{"compound": "unsupported 8-cation-layer ZrO2 (110) slab cleaved from the cubic Fm-3m phase", "system": "2 H2O(ads) per side per cell, cell area 36 Å²", "method": "LDA on r2SCAN+rVV10 geometries", "remark": "not checked against measurements", "energy of the parent bulk crystal relative to the bulk monoclinic (P21/c) phase [meV per cation]": 94.9}
{"compound": "a-Ga-Zn-O (Ga:Zn = 5:1) containing an H_i defect", "system": "N = 174 atoms, sample 4", "method": "DD-PBE0 + transition-state theory with r2SCAN prefactors", "remark": "a learned potential made the glass; the activation energy is too high, to judge by measurements", "trap-limited defect diffusivity at 100 °C as log10(D in cm²/s), EF at the CBM, trapping in charge state -1": -28.5, "trap-limited defect diffusivity at 200 °C as log10(D in cm²/s), EF at the CBM, trapping in charge state -1": -22.7, "trap-limited defect diffusivity at 300 °C as log10(D in cm²/s), EF at the CBM, trapping in charge state -1": -18.9, "trap-limited defect diffusivity at 400 °C as log10(D in cm²/s), EF at the CBM, trapping in charge state -1": -16.2}